We ran DFT (r2SCAN) on KCoO2 [P63/mmc] and found that its Debye temperature ΘD from the average sound velocity is 634.9 K.
We ran hybrid DFT (HSE06) on TaVB4 [Pmma, #51] and found that its Debye temperature ΘD from the average sound velocity is 837.6 K.
We ran DFT-PBEsol on PdAuSn2 [P-3m1, #164] (at 2 GPa) and found that its Debye temperature ΘD from the average sound velocity is 201.0 K.
When InTaO4 [Cmcm, #63] is calculated with DFT-PBEsol, the Debye temperature ΘD from the average sound velocity is 308.6 K.
We ran DFT (r2SCAN) on perovskite MgGeO3 [Pnma, #62] and found that its Debye temperature ΘD from the average sound velocity is 780.8 K.
We ran DFT-PBEsol on Ta2Si [I4/mmm] and found that its Debye temperature ΘD from the average sound velocity is 357.3 K.
We ran DFT-PBEsol on BaCaSbH [P63mc, #186] and found that its Debye temperature ΘD from the average sound velocity is 194.6 K.
When Au2HgSiS3Se [Cm, #8] is calculated with DFT-PBEsol (remark: doubtful), the Debye temperature ΘD from the average sound velocity is 120.6 K.
When Cr4Zn2CP [P-3m1] is calculated with DFT-PBEsol, the Debye temperature ΘD from the average sound velocity is 561.8 K.
We ran DFT (r2SCAN) on Mg3Hg2Te5 [I-4m2, #119] and found that its Debye temperature ΘD from the average sound velocity is 164.8 K.
When ZrB [Pnma] is calculated with DFT (r2SCAN), the Debye temperature ΘD from the average sound velocity is 662.5 K.
We ran hybrid DFT (HSE06) on Mg3Y2Co2 [Cmmm, #65] and found that its Debye temperature ΘD from the average sound velocity is 334.9 K.
We ran DFT (LDA) on LiSbSe2 [R-3m, #166] and found that its Debye temperature ΘD from the average sound velocity is 279.6 K.
We ran DFT (r2SCAN) on Ga2Al2NSb3 [C2, #5] and found that its Debye temperature ΘD from the average sound velocity is 329.4 K.
We ran DFT-PBEsol on Al2MoO6 [P-31m, #162] and found that its Debye temperature ΘD from the average sound velocity is 917.1 K.
When Sc2BiS [R-3m, #166] is calculated with DFT (r2SCAN), the Debye temperature ΘD from the average sound velocity is 325.9 K.
We ran DFT-PBEsol on Ba2AlGeP [P21/m, #11] (keeping the Ba2AlSnP lattice) and found that its Debye temperature ΘD from the average sound velocity is 173.6 K.
We ran hybrid DFT (HSE06) on Ti2CoAl5 [C2/m, #12] and found that its Debye temperature ΘD from the average sound velocity is 566.3 K.
We ran PET-MAD-S 1.6 (machine-learned potential) on Sn7Si5 [Pm, #6] and found that its Debye temperature ΘD from the average sound velocity is 269.0 K.
When Ga3B2As4Sb [Cm, #8] is calculated with PET-MAD-S 1.6 (machine-learned potential), the Debye temperature ΘD from the average sound velocity is 399.3 K.
We ran DFT-PBEsol on ScPtCu2 [P4/mmm] and found that its Debye temperature ΘD from the average sound velocity is 271.3 K.
We ran DFT-PBEsol on SrPbCr2O8 [I-4m2, #119] and found that its Debye temperature ΘD from the average sound velocity is 268.1 K.
We ran DFT (r2SCAN) on Sc2NAs [R-3m, #166] and found that its Debye temperature ΘD from the average sound velocity is 504.5 K.
When ScWO4 [Cmmm, #65] is calculated with DFT-PBEsol, the Debye temperature ΘD from the average sound velocity is 522.6 K.
We ran DFT-PBEsol on HfPd [P4/nmm] and found that its Debye temperature ΘD from the average sound velocity is 261.5 K.
When Fr4MgP2 [R-3m, #166] is calculated with DFT (r2SCAN), the Debye temperature ΘD from the average sound velocity is 93.02 K.
When MgWN2 [P63/mmc] is calculated with DFT (r2SCAN), the Debye temperature ΘD from the average sound velocity is 708.8 K.
We ran DFT (r2SCAN) on Cu3TeS3F [R3m] and found that its Debye temperature ΘD from the average sound velocity is 258.3 K.
We ran DFT-PBEsol on VRuCo2 [P4/mmm] and found that its Debye temperature ΘD from the average sound velocity is 579.3 K.
We ran DFT-PBEsol on Cs2NiH5 [P4/mmm, #123] and found that its Debye temperature ΘD from the average sound velocity is 237.6 K.
When Hf4N3 [C2/m, #12] is calculated with DFT-PBEsol, the Debye temperature ΘD from the average sound velocity is 426.6 K.
When NiTi2S4 [C2/m, #12] is calculated with DFT-PBEsol, the Debye temperature ΘD from the average sound velocity is 511.0 K.